Computed values

When CH3N* → CH3* + N* on the Si-terminated C54-TiSi2(111) surface is calculated with harmonic transition-state theory on optB88-vdW//rev-vdW-DF2 (remark: the same calculation in rev-vdW-DF2 missed its lab check on barriers), the log10 of the forward rate constant in s⁻¹ (200 °C) is -1.7, the log10 of the forward rate constant in s⁻¹ (300 °C) is 1.1 and the log10 of the forward rate constant in s⁻¹ (400 °C) is 3.0.
When the H-transfer step from adsorbed CH3NC(CH2)O to the Ru(10-11) surface, CH3NC(CH2)O* → CH3NC(CH)O* + H* is calculated with harmonic transition-state theory on rev-vdW-DF2 (remark: this method missed its lab check on barriers), the log10 of the forward rate constant in s⁻¹ (200 °C) is 9.0, the log10 of the forward rate constant in s⁻¹ (300 °C) is 9.8, the log10 of the forward rate constant in s⁻¹ (400 °C) is 10.3 and the log10 of the backward rate constant in s⁻¹ (300 °C, per site at unit coverages) is 7.4.
When Al(C2H5)3Cl* + NiCl* -> Al(C2H5)2Cl* + Ni(C2H5)Cl* on Al/Ni-terminated NiAl (110) is calculated with harmonic transition-state theory on RPBE//rev-vdW-DF2 (remark: only an estimate, as no saddle converged), the log10 of the forward rate constant in s⁻¹ (200 °C, per site at unit coverages) is 13.0, the log10 of the forward rate constant in s⁻¹ (300 °C, per site at unit coverages) is 13.1, the log10 of the forward rate constant in s⁻¹ (400 °C, per site at unit coverages) is 13.1 and the log10 of the backward rate constant in s⁻¹ (300 °C, per site at unit coverages) is 4.8.
We ran harmonic transition-state theory on rev-vdW-DF2 on the H-transfer step from adsorbed CH3NH2 to the Ni(111) surface, CH3NH2* → CH2NH2* + H* (remark: this method missed its lab check on barriers) and found that its log10 of the forward rate constant in s⁻¹ (200 °C) is 4.4, its log10 of the forward rate constant in s⁻¹ (300 °C) is 5.8, its log10 of the forward rate constant in s⁻¹ (400 °C) is 6.8, its log10 of the backward rate constant in s⁻¹ (300 °C, per site at unit coverages) is 6.1 and its log10 of the reaction probability per collision from the gas (300 °C) is -1.4.